Calculated properties

r²SCAN+rVV10 gives Cl adatom on H-terminated Si(111) (one H per top-layer Si atom) (surface coverage 0.87 /nm²) (remark: a bond of the surface opens) a deformation energy of the substrate of 1.84 eV, an interaction term of the adsorption energy, with adsorbate and surface in their deformed geometries of -3.42 eV, a nonlocal dispersion contribution to the adsorption energy of -0.12 eV, a zero-point energy change upon adsorption (ΔZPE) of 0.03 eV and a maximum harmonic frequency of the adsorbate of 445 cm⁻¹.
r²SCAN+rVV10 gives N₂O adsorbed on amorphous SiO₂ functionalized with Si-CH₃ groups at 4.1 per nm² (coverage 0.69 × 10¹⁴ cm⁻², molecular state) (remark: one small patch, and a learned potential made the glass) a deformation energy of the substrate of 0.00 eV, an adsorbate deformation energy of 0.00 eV, an interaction term of the adsorption energy, with adsorbate and surface in their deformed geometries of -0.32 eV, a nonlocal dispersion contribution to the adsorption energy of -0.19 eV, a zero-point energy change upon adsorption (ΔZPE) of 0.02 eV and a maximum harmonic frequency of the adsorbate of 2339 cm⁻¹.
r²SCAN+rVV10 predicts that Si(OH)(OtBu)3 adsorbed on hydroxylated α-Al2O3(0001), with 15.3 bridging OH per nm² (coverage 0.73 × 10¹⁴ cm⁻², molecular state) has a deformation energy of the substrate of 0.11 eV, an adsorbate deformation energy of 0.19 eV, an interaction term of the adsorption energy, with adsorbate and surface in their deformed geometries of -1.82 eV and a nonlocal dispersion contribution to the adsorption energy of -0.72 eV.
r²SCAN+rVV10 gives hydroxylated bixbyite Y₂O₃(111) (3.1 bridging OH per nm²) with adsorbed TiCl₄ (coverage 0.52 × 10¹⁴ cm⁻², molecular state) (remark: at best metastable, as a reacted form is lower in r2SCAN+rVV10) a deformation energy of the substrate of 1.77 eV, an adsorbate deformation energy of 2.85 eV, an interaction term of the adsorption energy, with adsorbate and surface in their deformed geometries of -7.95 eV, a nonlocal dispersion contribution to the adsorption energy of -0.49 eV, a zero-point energy change upon adsorption (ΔZPE) of 0.03 eV and a maximum harmonic frequency of the adsorbate of 799 cm⁻¹.
r²SCAN+rVV10 predicts that CoCp(CO)2 adsorbed on Ru(0001), with a quarter layer of O in hcp hollows (2×2) (coverage 0.99 × 10¹⁴ cm⁻², molecular state) has a deformation energy of the substrate of 0.59 eV, an adsorbate deformation energy of 2.71 eV, an interaction term of the adsorption energy, with adsorbate and surface in their deformed geometries of -6.72 eV and a nonlocal dispersion contribution to the adsorption energy of -0.96 eV.
r²SCAN+rVV10 gives HfCl₄ on fluorinated monoclinic HfO₂(1̄11) with 18.3 F/nm² (coverage 0.76 × 10¹⁴ cm⁻², molecular state) (remark: partly dissociated, with a bond stretched by over 18%; the surface is metastable, as it has a lower form; a bond of the surface opens) a deformation energy of the substrate of 2.36 eV, an adsorbate deformation energy of 1.83 eV, an interaction term of the adsorption energy, with adsorbate and surface in their deformed geometries of -5.23 eV, a nonlocal dispersion contribution to the adsorption energy of -0.54 eV, a zero-point energy change upon adsorption (ΔZPE) of 0.03 eV and a maximum harmonic frequency of the adsorbate of 398 cm⁻¹.
r²SCAN+rVV10 predicts that 1,3-dimethylimidazol-2-ylidene adsorbed on TiN(111), with a full layer of O in the places of the next N (coverage 1.08 × 10¹⁴ cm⁻², molecular state) (remark: an idealized termination; a bond of the surface opens) has a deformation energy of the substrate of 1.42 eV, an adsorbate deformation energy of 0.14 eV, an interaction term of the adsorption energy, with adsorbate and surface in their deformed geometries of -3.39 eV and a nonlocal dispersion contribution to the adsorption energy of -0.31 eV.
r²SCAN+rVV10 predicts that Hf(NEt2)4 adsorbed on β-Si3N4(0001) with 6.0 F and 6.0 NH per nm² (coverage 0.67 × 10¹⁴ cm⁻², molecular state) has a deformation energy of the substrate of 0.01 eV, an adsorbate deformation energy of 0.03 eV, an interaction term of the adsorption energy, with adsorbate and surface in their deformed geometries of -0.89 eV and a nonlocal dispersion contribution to the adsorption energy of -0.73 eV.
r²SCAN+rVV10 predicts that SF₆ on fluorinated monoclinic ZrO₂(1̄11) with 18.0 F/nm² (coverage 0.75 × 10¹⁴ cm⁻², molecular state) (remark: the surface is metastable, as it has a lower form) has a deformation energy of the substrate of 0.02 eV, an adsorbate deformation energy of 0.01 eV, an interaction term of the adsorption energy, with adsorbate and surface in their deformed geometries of -0.39 eV and a nonlocal dispersion contribution to the adsorption energy of -0.27 eV.